Simulation summary

Formula; Space group; Case; Theory; Result
wurtzite GaN; P6_3mc; complex of scandium substituting for gallium and lithium substituting for gallium (ScGa–LiGa), charge -1, spin 1/2, about C1 symmetry, nucleus: Li with 4 N at 1.95 to 2.36 Å, part of the defect, 2.36 Å from the atom with the most spin; HSE06; "⁷Li isotropic hyperfine coupling constant -5.87 MHz; lithium-7 axial hyperfine parameter (A∥ − a_iso)/2 2.84 MHz; C_Q(⁷Li) -0.37 MHz; asymmetry parameter of the electric-field-gradient (EFG) tensor 0.15; spin density integrated over the atom's Voronoi cell 0.022 electrons; PAW-sphere s spin population of the atom -0.001 electrons"
MgO; Fm-3m; Li on Mg's site next to a vacancy of Mg, charge 0, spin 1/2, about C2v symmetry, nucleus: Li with 6 O at 1.90 to 2.23 Å, part of the defect, 2.07 Å from the atom with the most spin; r2SCAN on HSE06 geometries; "⁷Li isotropic hyperfine coupling constant -5.71 MHz; lithium-7 axial hyperfine parameter (A∥ − a_iso)/2 2.53 MHz; C_Q(⁷Li) 0.14 MHz; spin density integrated over the atom's Voronoi cell 0.006 electrons"
zincite (OZn); -; complex of a lithium interstitial defect and copper substituting for zinc (Li_{i}–Cu_{Zn}), charge +1, spin 1/2, about C1 symmetry, nucleus: Li with 3 O at 1.87 to 1.97 Å, 1 Cu at 2.41 Å and 5 Zn at 2.41 to 2.54 Å, part of the defect, 2.41 Å from the atom with the most spin; PBEsol on HSE06 geometries; "⁷Li isotropic hyperfine coupling constant -0.88 MHz; lithium-7 axial hyperfine parameter (A∥ − a_iso)/2 1.22 MHz; C_Q(⁷Li) -0.15 MHz; spin density integrated over the atom's Voronoi cell -0.003 electrons"
monoclinic Ga2O3; -; complex of zinc substituting for gallium and lithium substituting for gallium (ZnGa–LiGa), charge 0, spin 1/2, on the Ga site with 4 O at a mean 1.84 Å and the Ga site with 4 O at a mean 1.84 Å, about C1 symmetry, nucleus: Li with 4 O at 1.85 to 2.11 Å, part of the defect, 1.93 Å from the atom with the most spin; HSE06; "⁷Li isotropic hyperfine coupling constant -2.89 MHz; lithium-7 axial hyperfine parameter (A∥ − a_iso)/2 2.41 MHz; C_Q(⁷Li) 0.28 MHz; asymmetry parameter of the electric-field-gradient (EFG) tensor 0.81; spin density integrated over the atom's Voronoi cell -0.003 electrons; PAW-sphere p spin population of the atom -0.001 electrons"
diamond cubic Si; Fd-3m; complex of a lithium interstitial defect and a substitutional gold atom (Li_{i}–Au_{Si}), charge -1, spin 1/2, about C1 symmetry, nucleus: Li with 1 Au at 2.44 Å and 9 Si at 2.47 to 2.78 Å, part of the defect, 2.71 Å from the atom with the most spin; DD-PBE0 on HSE06 geometries; "⁷Li isotropic hyperfine coupling constant -0.70 MHz; lithium-7 axial hyperfine parameter (A∥ − a_iso)/2 0.48 MHz; C_Q(⁷Li) 0.14 MHz; spin density integrated over the atom's Voronoi cell 0.017 electrons"
wurtzite AlN; -; complex of magnesium substituting for aluminum and lithium substituting for aluminum (MgAl–LiAl), charge 0, spin 3/2, about Cs symmetry, nucleus: Li with 4 N at 1.97 to 2.12 Å, part of the defect, 1.97 Å from the atom with the most spin; HSE06; "⁷Li isotropic hyperfine coupling constant 1.21 MHz; lithium-7 axial hyperfine parameter (A∥ − a_iso)/2 -1.51 MHz; C_Q(⁷Li) 0.17 MHz; spin density integrated over the atom's Voronoi cell 0.113 electrons; PAW-sphere p spin population of the atom 0.016 electrons"